Task: estimate the ωB97X-D3(BJ) result for gaseous IrH(EtCp)(OH)(CO).
Answer: μ 3.65 D

Task: estimate the ωB97X-D3(BJ) result for gaseous RhHCpF(CO).
Answer: μ 5.22 D

Q: What does rev-vdW-DF2 give for gaseous FeNi2(acac)3(hfac)4 (from the crystal with space group P21, 2 formula units per primitive cell, an ordered model of a disordered crystal)?
A: The μ is 9.82 D, the mean Fe–O bond distance is 2.020 Å and the mean Ni–O bond distance is 2.039 Å.

Q: What does ωB97X-D3(BJ) give for gaseous CH3B(CH3)SiHClCH3?
A: The μ is 2.50 D.

Task: estimate the ωB97X-D3(BJ) result for gaseous Mo(SiH3O)(SiH3)Cl3.
Answer: μ 3.82 D

Task: estimate the rev-vdW-DF2 result for gaseous In2(C7H16NO2)2(Me)4 (C7H16NO2 has SMILES COCCNCC(C)(C)[O-]) (from the P-1 structure with 2 formula units per primitive unit cell, hypothetical, modelled on the Al analogue's crystal packing).
Answer: μ 0.59 D, mean In–O bond distance 2.231 Å, mean In–C bond distance 2.180 Å and mean In–N bond distance 2.560 Å

Task: estimate the rev-vdW-DF2 result for gaseous Fe(C6H6O)(CO)3 (C6H6O has SMILES C=c1ccoc1=C) (from the crystal with space group P2/c, 4 formula units per primitive cell).
Answer: μ 3.38 D, lowest harmonic vibrational frequency 48 cm^-1 and mean Fe–C bond distance 1.960 Å

Task: estimate the ωB97X-D3(BJ) result for gaseous BBr2SiHBrCl.
Answer: μ 1.11 D

Q: What does ωB97X-D3(BJ) give for gaseous RuO(NH2)3F?
A: The μ is 4.77 D.

Task: estimate the ωB97M-V without VV10//ωB97X-D3(BJ) result for gaseous NbCl4(OSiMe3) (name: tetrachloro(trimethylsiloxo)niobium).
Answer: dipole moment μ 4.76 D

Q: What does ωB97X-D3(BJ) give for gaseous GeCl2(CH2CH3)2?
A: The μ is 3.15 D.

Q: What does ωB97M-V without VV10//ωB97X-D3(BJ) give for gaseous NbCl5(SMe2) (name: pentachloro(dimethyl sulfide)niobium)?
A: The dipole moment μ is 4.46 D.